DFT results

Compound; Space group; Case; Functional; Remark; Result; experiment
ZrAl3; C2/m; Hf substituting for Zr, 1 in 8; rev-vdW-DF2; -; DOS near E_F (about ±0.4 eV) 0.261 states/eV per atom; -
orthorhombic W2C; -; Cr-on-W substitution, 1/16 substitution; TM; -; DOS near E_F (about ±0.4 eV) 0.520 states/eV per atom; -
CuMn2Ge2; P2/c, No. 13; Ga-on-Ge substitution (6-fold site), 1/12 substitution; LDA; -; "DOS near E_F (about ±0.4 eV) 0.560 states/eV per atom; spin polarization P close to the Fermi level -1.73 %; net magnetic moment of the simulation cell (spin only) 21.9 μB; largest on-site spin moment 2.216 μB"; -
C15 ScAl2; -; -; WC; -; DOS near E_F (about ±0.4 eV) 0.554 states/eV per atom; -
TiO; Pm, No. 6; -; LDA; -; DOS near E_F (about ±0.4 eV) 0.321 states/eV per atom; -
LaSnO; P4/nmm, No. 129; -; r2SCAN+rVV10; -; DOS near E_F (about ±0.4 eV) 0.233 states/eV per atom; -
Mo3Sb; Pm-3n, No. 223; -; WC; -; DOS near E_F (about ±0.4 eV) 0.711 states/eV per atom; -
Sr2CaAu2; P4/mbm, No. 127; neutral Au vacancy, 40-site supercell; MS-B86bl; -; DOS near E_F (about ±0.4 eV) 0.600 states/eV per atom; -
Nb2WMoSe8; P-6m2, No. 187; neutral antisite W on the Nb sublattice, 36-site supercell; r2SCAN+D3(BJ); -; DOS near E_F (about ±0.4 eV) 0.367 states/eV per atom; -
CaAu6Si2; P4/mmm, No. 123; -; HSE06; -; DOS near E_F (about ±0.4 eV) 0.255 states/eV per atom; -
TaNbCo5Ni; P4/mmm; neutral Nb-on-Co antisite (next to 6 Co, 2 Nb, 2 Ni and 2 Ta), 32-atom cell; r2SCAN+rVV10; doubtful: the cells may be in different spin or electronic states, so their differences needn't come from the stated change; "DOS near E_F (about ±0.4 eV) 0.625 states/eV per atom; net magnetic moment of the simulation cell (spin only) 9.851 μB"; -
TiNi3Si8; R-3m; Pd substituting for Ni (site 2 of 2), 1 in 12; PBEsol; -; DOS near E_F (about ±0.4 eV) 0.401 states/eV per atom; -
CoAl2; P4/mmm, No. 123; neutral interstitial N, 24-site supercell; SCAN+rVV10; -; DOS near E_F (about ±0.4 eV) 0.341 states/eV per atom; -
Au2In6Sn; P-3m1, No. 164; neutral Au vacancy, 36-site supercell; HSE12s; -; DOS near E_F (about ±0.4 eV) 0.324 states/eV per atom; -
Ca2Cu4GaSi3; P-4m2; neutral Ca-on-Cu antisite (site 1 of 3), 30-atom cell; r2SCAN+SOC; -; DOS near E_F (about ±0.4 eV) 0.362 states/eV per atom; -
Ca2Rh3As; R-3m, No. 166; neutral antisite As on the Rh sublattice, 24-site supercell; HISS; -; DOS near E_F (about ±0.4 eV) 0.301 states/eV per atom; -
Chevrel-phase Mo6TlS8; -; Cl-on-S substitution (3-fold site), 1/16 substitution; v2-sregTM; -; DOS near E_F (about ±0.4 eV) 0.570 states/eV per atom; -
CrPt; P4/mmm, No. 123; neutral antisite Cr on the Pt sublattice, 32-site supercell; PBEsol; not the ground state; "DOS near E_F (about ±0.4 eV) 1.124 states/eV per atom; spin polarization P close to the Fermi level 14.05 %; net magnetic moment of the simulation cell (spin only) 6.642 μB; largest on-site spin moment 0.862 μB"; -
Pt2Zn3Ge2; P63/mmc, No. 194; In-on-Zn substitution (9-fold site), 1/18 substitution; optB86b-vdW; -; DOS near E_F (about ±0.4 eV) 0.292 states/eV per atom; -
PtNiGe2; P21/m; Au substituting for Pt, 12.5% Au; r²SCAN; -; DOS near E_F (about ±0.4 eV) 0.344 states/eV per atom; -
L12 Fe3Ga; -; -; r²SCAN; -; "DOS near E_F (about ±0.4 eV) 0.398 states/eV per atom; spin polarization P close to the Fermi level -48.72 %; largest on-site spin moment 2.531 μB"; Fe3Ga (Fm-3m): ordered moment = 1.5 μB (for Fe, 298 K, site A)
FeIr6Pt; P4/mmm; Ag substituting for Ir (next to 2 Fe, 8 Ir and 2 Pt), 1 in 24; r2SCAN+rVV10; -; "DOS near E_F (about ±0.4 eV) 0.998 states/eV per atom; spin polarization P close to the Fermi level 14.63 %; net magnetic moment of the simulation cell (spin only) 12.64 μB; largest on-site spin moment 3.272 μB"; -
IrPb4; P4/nbm, No. 125; -; rev-vdW-DF2; -; DOS near E_F (about ±0.4 eV) 0.501 states/eV per atom; -
HfW3N2; P4mm, No. 99; -; revTPSS; -; DOS near E_F (about ±0.4 eV) 0.320 states/eV per atom; -
GeSiC; P1, No. 1; neutral interstitial H, 48-site supercell; r2SCAN+rVV10+SOC; -; DOS near E_F (about ±0.4 eV) 0.086 states/eV per atom; -
PdPS; P213, No. 198; -; r²SCAN; -; DOS near E_F (about ±0.4 eV) 0.422 states/eV per atom; -
Au4AgCu2Sn5; P3m1, No. 156; -; HSE06; -; DOS near E_F (about ±0.4 eV) 0.320 states/eV per atom; -
G-phase Ti6Co7Al16; -; Zn-on-Co substitution (site 1 of 2), 1/7 substitution; HSE06; -; DOS near E_F (about ±0.4 eV) 0.275 states/eV per atom; -
ZrTi3Te12; Cm; -; LDA; -; DOS near E_F (about ±0.4 eV) 0.384 states/eV per atom; -
HfNbTi2C4; P-1; -; r2SCAN+SOC; -; DOS near E_F (about ±0.4 eV) 0.222 states/eV per atom; -
La4AlSn3; Pmm2; neutral La vacancy (next to 7 Sn), 32-atom cell; LDA; -; DOS near E_F (about ±0.4 eV) 0.835 states/eV per atom; -
HfNi3Zn2; P-3m1, No. 164; Cu-on-Zn substitution (next to 3 Hf, 8 Ni and 3 Zn), 1/12 substitution; HSE06; -; DOS near E_F (about ±0.4 eV) 0.446 states/eV per atom; -